DFT results

compound & symmetry & method & film's extinction coefficient k at 248 nm & film's refractive index n at 248 nm \\
\hline
As$_5$Se$_8$ & F$\bar{4}$3m & r2SCAN+rVV10, with independent particles & 2.56 & 1.90 \\
Nd$_6$RuO$_{12}$ (neodymium ruthenium oxide) & R$\bar{3}$ & r2SCAN with the gap of HSE06, with independent particles & 0.14 & 2.16 \\
NaFeW$_2$O$_8$ (sodium iron tungsten oxide) & P2/c & r2SCAN+U with the gap of HSE06, with independent particles & 0.58 & 2.70 \\
Sr$_3$Fe$_2$O$_5$ (strontium iron oxide) & Immm & r2SCAN with the gap of HSE06, with independent particles & 1.18 & 2.46 \\
Hf$_2$ZnN (hafnium zinc nitride) & P6$_3$/mmc & r2SCAN, with independent particles & 1.43 & 1.65 \\
Y3Sb2Te & Immm & r2SCAN+rVV10, with independent particles & 2.17 & 2.28 \\
Sc$_5$GeTe$_4$ & R$\bar{3}$m & r2SCAN+rVV10, with independent particles & 1.86 & 2.34 \\
CoSb$_2$O$_4$ & P4$_2$/mbc & r2SCAN with the gap of HSE06, with independent particles & 0.31 & 2.57 \\
NaCu$_4$Sb$_2$ (sodium copper antimonide) & R$\bar{3}$m & r2SCAN+rVV10, with independent particles & 2.03 & 1.75 \\
Mn$_4$Ta$_2$O$_9$ (manganese tantalum oxide) & P$\bar{3}$c1 & r2SCAN with the gap of HSE06, with independent particles & 0.78 & 2.47 \\